Calculated properties

r2SCAN meta-GGA gives a Ga atom (bonded to 4 O; 3.37 Å from the defect) at interstitial H (charge -1; as a hydroxyl; nearest metals Ga at 2.3 Å, Zn at 2.4 Å, Zn at 2.6 Å, Zn at 2.7 Å and Zn at 2.9 Å) in amorphous gallium zinc oxide with an atomic Ga:Zn ratio of 1:1 (remark: such values missed their lab check; a learned potential made the glass; metals trap two of the electrons; the sign means little, as η is near 1) a quadrupole coupling C_Q of ⁷¹Ga of 8.4 MHz and a field-gradient asymmetry η of 0.98. r2SCAN meta-GGA gives a Ga atom (bonded to 4 O; 3.79 Å from the defect) at an O vacancy (charge +2; the missing O was bonded to 2 In, 1 Ga and 1 Zn; nearest metals In at 2.3 Å, In at 2.5 Å, Ga at 2.5 Å, Zn at 2.5 Å and In at 3.3 Å) in a-InGaZnO (In:Ga:Zn = 1:2:1) (remark: such values missed their lab check; a learned potential made the glass) a quadrupole coupling C_Q of ⁷¹Ga of 13.4 MHz and a field-gradient asymmetry η of 0.68. LAK on r²SCAN geometries gives a Ga atom (bonded to 4 O; 3.91 Å from the defect) at an O vacancy (charge 0; the missing O was bonded to 1 In and 2 Ga; nearest metals In at 1.2 Å, Ga at 1.6 Å, Ga at 3.2 Å, Ga at 3.3 Å and Ga at 3.4 Å) in a-InGaZnO (In:Ga:Zn = 1:4:1) (remark: such values missed their lab check; a learned potential made the glass; includes a lasting rearrangement of the glass) a quadrupole coupling C_Q of ⁷¹Ga of -18.5 MHz. r2SCAN meta-GGA gives a Ga atom (neighbours O at 1.81, 1.82, 1.86 and 1.92 Å; nearest metal Ga at 2.76 Å; 2.17 Å from the defect) at an O vacancy (charge +2; the missing O was bonded to 1 In and 2 Ga; nearest metals Ga at 2.2 Å, In at 2.3 Å, Ga at 2.7 Å, Ga at 2.9 Å and Ga at 3.3 Å) in amorphous indium gallium oxide with an atomic In:Ga ratio of 1:5 (remark: such values missed their lab check; a learned potential made the glass; the sign means little, as η is near 1) a quadrupole coupling C_Q of ⁷¹Ga of 21.3 MHz and a field-gradient asymmetry η of 0.99.